Simulation summary

At the PBEsol level, RbBa2TaO5 (space group Immm) (+1.6% biaxial strain in the (010) plane) shows a mean electronic relative permittivity of 4.191, a long-wavelength refractive index (mean over directions) of 2.047 and a lowest optical phonon at the zone centre (negative if imaginary) of 34.99 cm⁻¹.

According to r²SCAN+D3(BJ)-ATM, Br2 O2 Sr2 Zn1 (space group C2/m, #12) ((100) biaxial strain, ε = +1%) has a mean electronic relative permittivity of 3.474 and a long-wavelength refractive index (mean over directions) of 1.864.

According to LDA, Ga1 Mg2 N4 P1 (space group Pmn2₁, #31) has a mean electronic relative permittivity of 4.626 and a long-wavelength refractive index (mean over directions) of 2.151.

At the r2SCAN level, Cd2 Mg4 O1 S5 (space group Cm, #8) shows a mean electronic relative permittivity of 4.326 and a long-wavelength refractive index (mean over directions) of 2.080.

At the r²SCAN+D3(BJ)-ATM level, Ba3 Nb1 O8 Ta1 (space group R3m, #160) shows a mean electronic relative permittivity of 3.530, a long-wavelength refractive index (mean over directions) of 1.879 and a birefringence (extraordinary less ordinary index) of 0.031.

According to PBEsol, Br4 Ca1 (space group P1̄, #2) has a mean electronic relative permittivity of 5.063 and a long-wavelength refractive index (mean over directions) of 2.250.

According to PBEsol, As1 Be2 P3 Sn2 (space group C2, #5) ((001) biaxial strain, ε = +1.2%) (remark: doubtful) has a mean electronic relative permittivity of 11.94 and a long-wavelength refractive index (mean over directions) of 3.455.

At the PBEsol level, Au1 C2 K1 (space group P4₂/mmc, #131) shows a mean electronic relative permittivity of 4.301, a long-wavelength refractive index (mean over directions) of 2.074 and a birefringence (extraordinary less ordinary index) of -0.402.

According to PBEsol, Ag3 Fr1 Rb2 Sb2 (space group R3̄m, #166) (remark: doubtful) has a mean electronic relative permittivity of 8.419 and a long-wavelength refractive index (mean over directions) of 2.901.

At the PBEsol level, SrGa2O4 (space group Fd-3m) shows a mean electronic relative permittivity of 4.169, a long-wavelength refractive index (mean over directions) of 2.042 and a birefringence (extraordinary less ordinary index) of 0.000.

At the LDA level, Ba1 Mg2 O3 (space group Immm, #71) shows a mean electronic relative permittivity of 3.840 and a long-wavelength refractive index (mean over directions) of 1.960.

At the r2SCAN level, Al1 Ga2 In2 P5 (space group Imm2, #44) shows a mean electronic relative permittivity of 9.059 and a long-wavelength refractive index (mean over directions) of 3.010.